rev-vdW-DF2 on r2SCAN+rVV10 geometries run on one F atom on free-standing graphene with a divacancy rebuilt as three pentagons and three heptagons (remark: r2SCAN+rVV10 missed the one such barrier measured; bonds of the sheet break open; the atom probably desorbs more easily than it passes; partly strain, at r2SCAN+rVV10's lattice constant) finished: Ea for sheet penetration from the landing site = 4.48 eV